DFT results

HSE12 gives PbGe7 (P-4m2) a minimum optical phonon frequency ω_min at the Γ point (imaginary modes negative) of 43.69 cm-1.
LDA predicts that ZnCN2 (R-3m) (remark: doubtful) has a hole effective mass (harmonic mean over directions) of 0.854 m0.
HSE predicts that ScNb2Mn3 (P4/mmm) (at a pressure of 2 GPa) has a theoretical band gap of 0.0 eV.
SevenNet-0 (machine-learned potential) gives Ca4AuCu (I422) (remark: without LO-TO splitting) an ω_max(Γ) of 159 cm-1.
PET-OMAD-S (machine-learned potential) gives CoGe (Pnma) (remark: without LO-TO splitting) an ω_max(Γ) of 299 cm-1.
PET-MAD-S 1.6 (machine-learned potential) predicts that In2AlNAs2 (P3m1) has a C44 of 29.04 GPa, a Poisson's ratio from the Hill-averaged bulk and shear moduli of 0.303, a HV (empirical estimate) of 5.211 GPa, a polycrystalline longitudinal sound velocity of 4.800 km s⁻¹, a vt (polycrystal) of 2.552 km s⁻¹ and a Debye temperature derived from elastic moduli of 303.2 K.
SOGGA predicts that AuGaTe2 (I-42d) has a bulk elastic modulus of 57 GPa.
r²SCAN gives A15 V3Ir (uniaxial strain ∥ [001]: +3%, transverse dimensions constant) a mean nearest-neighbour (NN) spacing of 2.461 Å, a minimum distance from Ir to its nearest neighbors of 2.661 Å and a maximum first-shell Ir–neighbour separation r_max of 2.720 Å.
AM05 gives LiZrIrSn (F-43m) (remark: without LO-TO splitting) an ω_max(Γ) of 391 cm-1.
r²SCAN gives NaLi2Nb3O6 (Cm) an average distance from Li to its 6 nearest neighbors of 2.200 Å and an average distance from Na to its 6 nearest neighbors of 2.241 Å.
HSE predicts that K2AlInO4 (P2/m) has a theoretical band gap of 4.4 eV.
GGA-PBEsol predicts that Co2Al2Si (P-3m1) has a bulk elastic modulus of 172 GPa.
PET-MAD-S 1.6 (machine-learned potential) gives Pb2Se3S (Fmm2) (remark: doubtful: the cell and its end members may not have kept one structure) an alloy formation enthalpy from the I4/mcm parent compounds PbSe2 and PbS2 of 13.22 meV per atom.
GGA-PBEsol gives Na2ZnSnS4 (I-42m) a V/N of 25 Å³ per atom.
GGA-PBEsol gives LaCuGe2 (R-3m) a minimum optical phonon frequency ω_min at the Γ point (imaginary modes negative) of 102.6 cm-1, a phonon resistivity ρph perpendicular to c at T = 300 K of 29.04 μΩ cm, a c-axis ρe-ph at 300 K of 57.63 μΩ cm, a λep of 0.304 and a mean free path le of conduction electrons at 300 K of 10.11 nm.
r2SCAN+D3(BJ) predicts that SiSe2O6 (P21/c) has a hole effective mass (harmonic mean over directions) of 2.741 m0 and a highest zone-center phonon frequency of the computed cell of 888.6 cm-1.
GFN1-xTB (tight binding) gives GaAl2PAs2 (I-4m2) a minimum optical phonon frequency ω_min at the Γ point (imaginary modes negative) of 63.79 cm-1.
GGA-PBEsol gives Zn4AlGa3P4O4 (P1) a polycrystalline longitudinal sound velocity of 5.819 km s⁻¹, a vt (polycrystal) of 3.052 km s⁻¹ and a Debye temperature derived from elastic moduli of 407.9 K.
RPA@r2SCAN gives TaVNbRu (P4mm) an E_f of -0.2 eV atom⁻¹.
TPSS gives Sn2GeSi5 (P3m1) an E_f of 0.2 eV atom⁻¹.
GGA-PBEsol predicts that Cd2AgZn (Pm) (remark: without LO-TO splitting) has an ω_max(Γ) of 178 cm-1.
r²SCAN gives Ti2NbSi2 (P4/mbm) (under uniaxial strain of +3% in the [110] direction) a DOS near EF (about ±0.2 eV) of 0.448 states/eV per atom, an energy relative to the unstrained structure of 11.54 meV per atom and a uniaxial stress (tension positive) of 7.778 GPa.
v2-sregTM gives Zn2SSe (I4_1/amd) (at a pressure of 2 GPa) a DOS near EF (about ±0.2 eV) of 0.216 states/eV per atom.
r²SCAN gives ScInAlN3 (P3m1) (at a pressure of 4 GPa) a V/N of 11 Å³ per atom.
GGA-PBEsol predicts that Hf2Nb2Al3 (P6/mmm) has a C33 of 229.7 GPa, a C44 of 54.07 GPa, a Poisson's ratio from the Hill-averaged bulk and shear moduli of 0.272, a polycrystalline longitudinal sound velocity of 5.331 km s⁻¹, a vt (polycrystal) of 2.983 km s⁻¹ and a Debye temperature derived from elastic moduli of 380.4 K.
MACE-MPA-0+D3(BJ) (machine-learned potential) gives Cu2ScGaSe4 (I-42m) a C11 of 70.07 GPa, a C12 of 71.67 GPa, a C13 of 57.63 GPa, a C33 of 76.76 GPa and a C44 of 12.77 GPa.
GGA-PBEsol gives PdAl (R-3m) a bulk elastic modulus of 171 GPa.
r²SCAN gives Ba5Ta4O15 (P-3m1) (under uniaxial strain of +0.8% in the [1-100] direction) a minimum optical phonon frequency ω_min at the Γ point (imaginary modes negative) of 63.01 cm-1.
r²SCAN predicts that Ba4GeP (P4/mmm) has a unit-cell parameter a of 5.558 Å, a c-axis length of 7.838 Å, a mass per unit volume of 4.479 g/cm3, a mean nearest-neighbour (NN) spacing of 3.381 Å, a minimum distance from P to its nearest neighbors of 3.371 Å and a maximum first-shell P–neighbour separation r_max of 3.371 Å.
r2SCAN-L gives Ta2Zr2Ru (I4/mmm) (remark: doubtful: it includes the strain energy of another functional's geometry) an E_f of -0.1 eV atom⁻¹.
HSE gives CuZn2WAs4 (I-42m) an E_f of 0.2 eV atom⁻¹.
r²SCAN predicts that ZnO (P3m1) ((0001) plane strained biaxially by +1.2%) has a minimum optical phonon frequency ω_min at the Γ point (imaginary modes negative) of 58.28 cm-1.